Computed values

Crystal & Case & Theory & Remark & ΔG⦵ at 25 °C [kJ mol⁻¹] \\
\hline
aqueous conversion of [Sb(H3SiO4)2(OH)(H2O)] (seesaw, singlet, ligand bound by 2 O, protonated at O ×6) to [Sb(H3SiO4)2(OH)] (trigonal pyramidal, singlet, ligand bound by 2 O, protonated at O ×6) & balanced by liquid water; ligand, in any protonation state: silicate & ωB97M-V/SMD//B3LYP-D4 with no outer waters & not checked against measurements & -3.0 \\
aqueous conversion of [Mo(C2H4NO2)(OH)3(H2O)] (octahedral, triplet, ligand bound by 1 amine N and 1 carboxyl O) to [MoO(C2H4NO2)(OH)(H2O)2] (octahedral, singlet, ligand bound by 1 amine N and 1 carboxyl O) & balanced by liquid water; ligand, in any protonation state: glycinate & ωB97M-V/SMD//B3LYP-D4 with 12 explicit outer waters and a learned potential's vibrations & not checked against measurements; unsure by about 10 kJ/mol & 5.0 \\
the aqueous conversion of [Ga(CH2N5)(CH3N5)(OH)2(H2O)] (trigonal bipyramidal, singlet, ligand bound by 2 ring N, protonated at ring N) to [Ga(CH2N5)(CH3N5)(OH)2] (tetrahedral, singlet, ligand bound by 2 ring N, protonated at ring N) & balanced by liquid water; ligand, in any protonation state: 5-aminotetrazolate & PBE0-D3(BJ)/SMD//B3LYP-D4 with no outer waters & not checked against measurements & -13.7 \\
aqueous conversion of [Zr(C7H5O3)(OH)3(H2O)2] (distorted octahedral, singlet, ligand bound by 1 carboxyl O, protonated at phenolic O) to [Zr(C7H5O3)(OH)3(H2O)] (octahedral, singlet, ligand bound by 1 carboxyl O and 1 phenolic O, protonated at carboxyl O) & balanced by liquid water; ligand, in any protonation state: salicylate & PBE0-D3(BJ)/SMD//B3LYP-D4 with no outer waters & not checked against measurements & 7.6 \\